1. HfMgO3 (space group R-3): r²SCAN0 volume 11.3 Å3/atom
2. ordered Hf0.5Zr0.5NiSi (space group P21/m), non-spin-polarized: GGA-PBE volume 14.9 Å3/atom
3. W2NaO6 (space group P4/m): r²SCAN+U volume 12.8 Å3/atom
4. HfCuCsTe2S (space group Cmcm): r²SCAN+rVV10 volume 28.3 Å3/atom
5. Ta5Os4 (space group C2/m): GGA-PBE volume 16.5 Å3/atom
6. CuNa2RbS2 (space group I4/mmm): r²SCAN volume 27.0 Å3/atom
7. Li4CuCl5 (space group C2/m): r²SCAN volume 16.7 Å3/atom
8. Au3K3SbAs (space group R3m): r²SCAN+rVV10 volume 28.2 Å3/atom